tetragonal TiVCu4Zn2 in P4/mmm was studied in DFT (r2SCAN), where its largest spin moment within a sphere equals 1.61 μB.